{"formula": "bare Co(0001) surface", "case": "ordered monolayer of the carboxylic acid C13H10O2 (R-COOH → RCOO* + ½ H2, R = biphenyl-4-yl), 4.76 molecules per nm², 2 per cell", "xc": "rev-vdW-DF2", "remark": "this kind of calculation missed its lab check; such tilts were far too large", "avg. tail tilt vs. surface normal [deg]": 2}
{"formula": "NW", "sg": "Pm-3m, No. 221", "case": "Fe impurity, rich limits set by the pure elements or spontaneous vacancies, ignoring other compounds", "xc": "PBEsol on r2SCAN geometries", "remark": "not checked against measurements; this route is in doubt", "equilibrium activation energy for diffusion by the interstitial mechanism, relative to its most stable site (W-rich limit) [eV]": 6.72, "equilibrium activation energy for diffusion by the interstitial mechanism, relative to its most stable site (N-rich limit) [eV]": 6.72}
{"formula": "zinc-blende GaP", "sg": "F-43m", "case": "Si on Ga's site next to interstitial H, charge +1, spin 1/2, about C3v symmetry, nucleus: Ga with 4 P at 2.35 to 2.36 Å, 5.68 Å from the atom with the most spin, mean of 3 alike", "xc": "DD-PBE0 on HSE06 geometries", "remark": "this charge is never the stable one", "Voronoi atomic spin population ρ [electrons]": 0.008}
{"formula": "a shorted capacitor of wurtzite AlN (0001) between Pt(111) electrodes", "case": "8 cation planes thick, fcc Pt strained to fit the film, single domain, with 1/3 O added for each outermost cation at its top interface, polarized toward the top interface, planes counted from the interface that the polarization points away from", "xc": "r2SCAN+rVV10", "remark": "not checked against measurements; an electrode reconstructed; an interface reacted", "out-of-plane polar cation–anion displacement δ_z in cation plane 7 [angstrom]": 0.56, "out-of-plane polar cation–anion displacement δ_z in cation plane 8 [angstrom]": -0.05}